Computed values

otherwise pristine 2×1-reconstructed silicon (001) surface, band of the Si-H stretch of SiH bonded to three Si (one mode per cell) at the reacting site after the step SiH2* → SiH* + H* (bridging neighbouring atoms of two dimers in one row (Si and Ge)), lateral cell size 2.4 nm² by rev-vdW-DF2 (remark: the product may have lower forms) -> harmonic wavenumber 2080 cm-1
hydroxylated α-cristobalite SiO2(101) (single silanols, 4.9 OH/nm²), band of the O-H stretch of weakly hydrogen-bonded OH bonded to Ga and Si (one mode per cell) at the reacting site after the step O-H* + GaMe3 → O-GaMe2* + CH4, lateral cell size 1.6 nm² by rev-vdW-DF2 (remark: such values missed their lab check in r2SCAN+rVV10; the product may have lower forms) -> harmonic wavenumber 3433 cm-1
β-Si3N4 in P6_3/m, complex formed by phosphorus replacing silicon and phosphorus replacing silicon, charge 0, Cs symmetry, local vibrational mode: the 4th highest of 4, in a phonon gap by DFT (r2SCAN) (remark: its lab check passed, but had no case like this) -> harmonic wavenumber 796 cm-1
hydroxylated m-HfO2(-111) surface (OH coverage: 2.3 nm⁻² terminal, 2.3 nm⁻² bridging), band of the Si-O stretch of O bonded to Hf and Si (mixed with the skeletal bend at Si bonded to three C and O; bend of OH bonded to two Hf; one mode per cell) at the reacting site after the step O-H* + SiMe3Cl → O-SiMe3* + HCl, lateral cell size 1.3 nm² by rev-vdW-DF2 (remark: such values missed their lab check in r2SCAN+rVV10; the product may have lower forms) -> harmonic wavenumber 919 cm-1